formula  space group  case  experimental value  functional  remark  static dielectric constant ε0
hexagonal ZnSe  -  (10-10) plane strained biaxially by -1.5%  unstrained ZnSe (F-43m): static permittivity = 9.1 (clamped)  r2SCAN+D4  -  8.9
Cs2AsCl5  No. 107  keeping the Fr2AsCl5 lattice  -  DFT (r2SCAN)  -  7.0
SrO  No. 186  -  SrO (phase not stated): static permittivity = 13.3 (ceramic, at 1 MHz)  r2SCAN+D3(BJ)-ATM  -  6.7
In2GaAlP4  No. 115  -  -  DFT-PBEsol  doubtful  13.0
Li2CdSiSe2Te2  No. 42  -  -  DFT-PBEsol  doubtful  9.6
Rb2SnTeO6  R3  on the lattice of K2SnTeO6  -  DFT-PBEsol  -  7.3
Ge2N2O  No. 36  +2% uniaxial deformation along [010]  -  DFT-PBEsol  -  7.7
CsRbY2O4  P-6m2  -  -  DFT (r2SCAN)  -  14.7
Mg2Zn2CdS2Te3  No. 8  -  -  DFT (r2SCAN)  -  9.2
SrCa3TeS3  No. 38  -  -  DFT (r2SCAN)  -  13.1
Ra2AsI  R-3m  -  -  DFT-PBEsol  doubtful  13.7
Ca3Zn3BiAs2H3  No. 146  -  -  DFT (r2SCAN)  -  20.3
NaGeAs  R3m  -  -  DFT-PBEsol  doubtful  16.6
BaCa2Pb3S6  No. 12  -  -  DFT-PBEsol  -  29.5
BaBiAsO6  No. 149  -  -  DFT-PBEsol  -  12.5
Mg2CdZnO4  No. 8  -  -  DFT (r2SCAN)  -  7.6
Al2WO6  No. 162  -3.6% biaxial strain in (0001), no Poisson relaxation  -  DFT (r2SCAN)  -  18.0
Na6O2S  No. 162  -  -  DFT-PBEsol  doubtful  7.7
ZnAl2SnN4  No. 82  -  -  DFT (r2SCAN)  -  9.6
Na2MgHgF6  R3  -1% uniaxial strain along [1-100]  -  DFT (r2SCAN)  -  6.3
Cs2NaRhCl6  No. 225  -  -  DFT (r2SCAN)  -  6.5
RaSrMgMoO6  No. 216  -  -  DFT (r2SCAN)  doubtful: two programs disagree under PBEsol  30.3
Sr2ScNbO6  No. 148  keeping the Sr2ScBiO6 lattice  -  r2SCAN+D3(BJ)-ATM  -  91.2
In5GaP6  No. 157  -  -  DFT-PBEsol  doubtful  13.5
KBaSb  No. 216  -  -  DFT-PBEsol  -  9.8
Na2YBiTe3Se  No. 6  (010) plane strained biaxially by -1%  -  DFT-PBEsol  -  21.8
Ba2ZnH6  P-3m1  +2.4% biaxial strain in the (0001) plane  -  r2SCAN+D4  -  16.6
Cs2K2BeBi2  R-3m  -  -  DFT-PBEsol  doubtful  9.0
La2TeSeHF  Imm2  -  -  DFT-PBEsol  doubtful  15.4
Sr2La2Ag2SeS5  No. 8  -  -  DFT-PBEsol  doubtful  16.6
Na8SF6  R-3  -  -  DFT-PBEsol  -  6.1
RbB2NbO6  R-3  on the lattice of KB2NbO6  -  DFT (r2SCAN)  -  10.5